Q: What does optB88-vdW//rev-vdW-DF2 give for SiCl$_4$* dissociation to SiCl$_3$* + Cl* over Ti-precovered (17.6 nm⁻²), Si-terminated C54-TiSi$_2$(111) (1.36 nm² cell) (remark: the same calculation in rev-vdW-DF2 missed its lab check on clean surfaces' barriers; no saddle, as the path falls straight to the products; a reactant or product has no intact minimum; further bonds break past the saddle)?
A: The energy of the proposed path's top relative to the gas-phase reactant is -0.68 eV.

Task: estimate the rev-vdW-DF2//r2SCAN+rVV10 result for the reaction Si2H5* → SiH2* + SiH3* (decomposition of an adsorbed fragment; the group's SiH3 moves to a surface Ge atom that is bonded to its site, and its Si atom bonds to a surface Ge atom that is bonded to its site) at neighbouring atoms of two dimers in one row (Ge-Si2H5 and Ge-H) on otherwise unpassivated Ge(001)-(2×1) (2.56 nm² cell) (remark: r2SCAN+rVV10 missed its lab check on barriers; a state with two lone dangling bonds may have a lower, spin-polarized form).
Answer: activation barrier 0.52 eV and reverse barrier 0.47 eV

Q: What does r2SCAN+rVV10 with PBEsol's Born charges and ε∞ give for the 8-formula-unit perovskite SrHfO$_3$ cell containing 1 La and 1 Na in place of Sr atoms (lowest arrangement found, stress-free, space group Pm, pseudocubic axes a ≤ b ≤ c, single domain at 0 K and fixed strain) (remark: not checked against measurements; its force constants are noisier than usual)?
A: The polarization induced by 1 MV/cm (along c, in the softer sense) is 2.43 μC/cm² and the energy density stored at 1 MV/cm (along c, in the softer sense) is 1.20 J/cm³.

Task: estimate the DD-PBE0 on HSE06 geometries result for the aluminum-yttrium pair (AlHf–YHf) in ordered Hf$_{0.5}$Zr$_{0.5}$O$_2$ in Pc (polar orthorhombic phase, Hf and Zr in alternate (001) planes, charge -1, spin 1/2, about C1 symmetry, nucleus: Zr with 7 O at 2.02 to 2.33 Å, 2.33 Å from the atom with the most spin) (remark: this charge is never the stable one; the isotropic part lacks core polarization).
Answer: axial ⁹¹Zr hyperfine coupling b (A∥ = a + 2b) -0.30 MHz

Task: estimate the r2SCAN with a full core hole result for an O atom (neighbours Ga at 1.86 Å (which has 4 O), Ga at 1.88 Å (4 O), Zn at 2.04 Å (4 O); 3.5 Å from the defect) at an O vacancy (charge 0; the missing O was bonded to 2 Ga and 1 Zn; nearest metals Ga at 1.2 Å, Ga at 1.7 Å, Zn at 2.7 Å, Ga at 3.1 Å and Zn at 3.3 Å) in amorphous Ga-Zn mixed oxide with a molar Ga-to-Zn ratio of 1:1 (remark: such values missed their lab check; a learned potential made the glass).
Answer: shift of the onset of the O K-edge absorption (relative to the same atom without the defect) -0.65 eV and shift of the centroid of the O K-edge absorption (relative to the same atom without the defect) -0.06 eV

Task: estimate the r2SCAN result for Ag on Zr's site in monoclinic ZrO2 in P21/c (net spin 0 μB at charge -1 and 1 μB at charge -2) (remark: such values missed their lab check).
Answer: emission width at 0 K (electron capture at charge -1) 0.50 eV

Q: What does rev-vdW-DF2 give for CH$_3$C(CH$_2$)CH$_3$ on the Al/Cu-terminated (101) facet of the θ phase of CuAl$_2$ (remark: this method missed its lab check)?
A: The adsorption energy (negative if bound) is -0.47 eV and the formation energy (against CH4(g) and H2(g)) is 2.83 eV.

Task: estimate the harmonic transition-state theory on rev-vdW-DF2 result for the reaction SiH2Cl2* → SiHCl2* + H* on Si-terminated Mo3Si(110) precovered with 8.9 Si per nm² (1.35 nm² cell) (remark: this method missed its lab check on clean surfaces' barriers).
Answer: log10 of the forward rate constant in s⁻¹ (200 °C) 8.6, log10 of the forward rate constant in s⁻¹ (300 °C) 9.1, log10 of the forward rate constant in s⁻¹ (400 °C) 9.4, log10 of the backward rate constant in s⁻¹ (300 °C, per site at unit coverages) 2.5 and log10 of the reaction probability per collision from the gas (300 °C) -2.9

Task: estimate the LDA result for MoSSe (S-Mo-Se upward) atop MoSSe (Se-Mo-S upward), AbA AbA stacked (under a vertical pressure of 1 GPa, sites lettered from the bottom, anions in capitals) (remark: not checked against measurements).
Answer: energy (enthalpy) relative to AbA BcB stacking 118.38 meV per unit cell and interlayer spacing between the facing atomic planes 3.463 Å

Q: What does r2SCAN give for GaAlAs2 (P-4m2) with Mg on 3.12% of the Ga sites (3.4×10²⁰ cm⁻³) (ordered alloy, periodic array of neutral dopants, at the undoped r2SCAN lattice, no spin-orbit coupling) (remark: not checked against measurements)?
A: The Fermi level below the valence band edge is 0.114 eV and the Fermi level below the conduction band edge is 1.572 eV.

Task: estimate the r2SCAN on HSE06 geometries result for the strontium-yttrium pair (SrHf–YHf) in hafnia in Pca2$_1$ (charge 0, spin 1/2, about C1 symmetry, nucleus: Hf with 7 O at 2.06 to 2.27 Å, 2.1 Å from the atom with the most spin) (remark: a lower, rearranged state exists; the electron may be partly the host's own).
Answer: net spin on the atom (in its Voronoi cell) -0.012 electrons

Q: What does r2SCAN give for an O atom (bonded to 2 Ga and 1 Zn; 3.46 Å from the defect) at an O vacancy with one H 3.8 Å away (charge -1; as H on metal; the missing O was bonded to 3 Ga; the metals nearest to the vacant site are Ga at 1.4 Å, In at 2.1 Å, Zn at 2.4 Å, Ga at 3.3 Å and Ga at 3.4 Å) in amorphous multicomponent oxide with In, Ga and Zn cations in a mole ratio of 1:3:2 (remark: not checked against measurements; a learned potential made the glass; metals trap two of the electrons, and in HSE06 such forms are almost never as stable as charge +1; without the cell's charged background, about 0.2 eV higher per unit of positive charge; with the core hole its sign may differ)?
A: The initial-state O 1s binding-energy shift (relative to its element's mean in the defect-free film) is -0.31 eV and the initial-state O 1s binding-energy shift (relative to the same atom without the defect) is -0.06 eV.

Q: What does DD-PBE0 on HSE06 geometries give for the magnesium-oxygen pair (MgC–OC) in cubic diamond (carbon) (charge 0, spin 1, about Cs symmetry, nucleus: C with 4 C at 1.53 to 1.55 Å, 2.32 Å from the atom with the most spin, mean of 2 alike) (remark: the ground state is unsure)?
A: The isotropic ¹³C hyperfine coupling a is 21.2 MHz, the axial ¹³C hyperfine coupling b (A∥ = a + 2b) is 2.62 MHz and the net spin on the atom (in its Voronoi cell) is 0.043 electrons.

Q: What does LAK on r2SCAN geometries give for an In atom (neighbours O at 2.08, 2.13, 2.14, 2.41 and 2.58 Å; nearest metal Ga at 3.10 Å; 1.93 Å from the defect) with the most spin in its sphere at an O vacancy with one H 3.2 Å away (charge 0; as H on metal; the missing O was bonded to 3 In and 1 Ga; the metals nearest to the vacant site are In at 1.9 Å, Zn at 2.1 Å, In at 2.3 Å, Ga at 3.0 Å and Ga at 3.5 Å) in amorphous InGaZnO4 of low density (5.53 g/cm³) (remark: a learned potential made the glass; this form is never the stable one in HSE06)?
A: The net s spin on the atom (in its PAW sphere) is 0.131 electrons, the net p spin on the atom (in its PAW sphere) is 0.069 electrons and the net d spin on the atom (in its PAW sphere) is 0.000 electrons.

Task: estimate the DD-PBE0 on HSE06 geometries result for a nickel dopant on a lanthanum site (NiLa) in A-lanthana (charge -2, spin 1/2, about C1 symmetry, nucleus: La with 7 O at 2.37 to 2.75 Å, 4.63 Å from the atom with the most spin).
Answer: net spin on the atom (in its Voronoi cell) 0.003 electrons

Task: estimate the ωB97M-V/SMD//B3LYP-D4 with no outer waters result for aqueous [CuF2(H2O)4]⁺ (octahedral, triplet).
Answer: intrinsic atomic orbital charge on Cu 1.82 e, mean intrinsic atomic orbital charge per F ligand -0.70 e, mean intrinsic atomic orbital charge per water ligand 0.14 e, intrinsic atomic orbital charge on the most positive H 0.448 e and spin population on Cu 1.14

Task: estimate the HSE06-D3(BJ) on r2SCAN+rVV10 geometries result for a bilayer of GaSe-type Ga2SSe (S-Ga-Ga-Se from the bottom) on ZrS2 sliding from AbC AccA to AbC BaaB stacking (sites lettered from the bottom, anions in capitals, strained to a common lattice) (remark: not checked against measurements).
Answer: change in the electrostatic potential step (vacuum above minus below) -25.0 mV and switchable 2D polarization (half the magnitude of the change in the vertical dipole per area) 0.111 pC/m

Task: estimate the LAK with a full core hole on r2SCAN geometries result for an O atom (neighbours Zn at 1.97 Å (which has 4 O), Zn at 2.02 Å (4 O), Zn at 2.02 Å (4 O), In at 2.14 Å (5 O)) in amorphous In-Zn oxide (In:Zn = 1:5) (defect-free, quenched sample 4, 1 eV broadening, energy scale calibrated to ZnO's measured peak) (remark: such values missed their lab check; a learned potential made the glass).
Answer: onset of the O K-edge absorption (where the cross-section reaches 0.25 Mb) 531.54 eV, centroid of the O K-edge absorption (over 528 to 548 eV) 538.51 eV, peak energy of the O K-edge absorption (1st of 3 peaks) 533.4 eV, peak energy of the O K-edge absorption (2nd of 3 peaks) 536.8 eV and peak energy of the O K-edge absorption (3rd of 3 peaks) 541.1 eV

Q: What does r2SCAN on r2SCAN+rVV10 geometries give for an F atom (in ClF2; bonded to Cl, and to Zn of the surface) of reacted ClF3 (split into ClF2 (on O and Zn) and F (on Zn)) on unfunctionalized (10-10) face of ZnO in the wurtzite structure (coverage 0.75 per nm²) (remark: other products may be lower)?
A: The Bader charge of F (ground state) is -0.60 e.

Task: estimate the r2SCAN molecular dynamics result for the Ga knock-on in gallium nitride in P6$_3$mc (wurtzite structure, bonded to 4 N, 192-atom cell at 0 K, kicked about 3° off [000-1], 69° from pointing at a bonded neighbour, on a line that passes 0.2 Å from the N atom 3.2 Å ahead, one trajectory after a recoil of 51.4 eV).
Answer: potential energy over the perfect crystal's (at 57.84 fs) 30.15 eV, potential energy over the perfect crystal's (at 87.29 fs) 35.43 eV, potential energy over the perfect crystal's (at 129.34 fs) 40.73 eV, potential energy over the perfect crystal's (at 194.68 fs) 23.18 eV, potential energy over the perfect crystal's (at 289.07 fs) 24.74 eV and potential energy over the perfect crystal's (at 434.8 fs) 21.95 eV

Q: What does LAK on r2SCAN geometries give for a Zn atom (neighbours O at 1.95, 2.07 and 2.17 Å; H at 1.65 Å; nearest metal Zn at 2.80 Å; 1.65 Å from the defect) at an O vacancy with one H 2.7 Å away (charge 0; as H on metal; the missing O was bonded to 1 In and 3 Zn; the metals nearest to the vacant site are Zn at 1.9 Å, Zn at 2.0 Å, In at 2.2 Å, Zn at 2.2 Å and Zn at 3.1 Å) in amorphous In-Ga-Zn oxide (In:Ga:Zn = 5:1:6) (remark: a learned potential made the glass; it may ionize in a larger cell; this form is never the stable one in HSE06)?
A: The net s spin on the atom (in its PAW sphere) is 0.026 electrons, the net p spin on the atom (in its PAW sphere) is 0.039 electrons and the net d spin on the atom (in its PAW sphere) is 0.006 electrons.

Q: What does HSE06 give for an iron dopant on a germanium site (FeGe) in rutile germania (in its lowest form at each charge) (remark: the supercell may bias an open shell's anisotropy; not checked against measurements)?
A: The change in formation energy at a hydrostatic volume change of -1.5% (charge 0) is -40 meV, the change in formation energy at a hydrostatic volume change of +1.5% (charge 0) is 39 meV, the change in formation energy at -2% biaxial strain in the (001) plane (charge 0) is -102 meV, the change in formation energy at +2% biaxial strain in the (001) plane (charge 0) is 100 meV, the change in formation energy at -1% strain under uniaxial stress along [100] (charge 0) is -14 meV and the change in formation energy at +1% strain under uniaxial stress along [100] (charge 0) is 14 meV.

Q: What does HSE06 give for an O vacancy with added F near the interface of SiO$_2$ on the polar faces of 4H-SiC (0.7 Å into the amorphous SiO2 from interface 2, the C face, (000-1), of 4H-SiC against SiO2) (remark: one site in one model)?
A: The net spin moment (charge state +1) is 0.00 μB, the length of the F atom's shortest bond, to Si (charge state +1) is 1.628 Å and the intrinsic atomic orbital (IAO) charge of the F atom (charge state +1) is -0.50 e.

Q: What does DD-r2SCAN give for a nickel dopant on a gallium site (NiGa) in zinc-blende gallium arsenide (in its lowest form at each charge)?
A: The relaxation volume (charge -2, Fermi level at the valence band top) is -4.7 Å³, the relaxation volume (charge -2, Fermi level at the conduction band bottom) is -41.0 Å³, the slope of the formation energy with tensile biaxial strain in the (001) plane (charge -2, Fermi level at the valence band top) is 25 meV/%, the slope of the formation energy with tensile strain under uniaxial stress along [110] (charge -2, Fermi level at the valence band top, minimum over orientations) is 0 meV/% and the slope of the formation energy with tensile strain under uniaxial stress along [110] (charge -2, Fermi level at the valence band top, maximum over orientations) is 24 meV/%.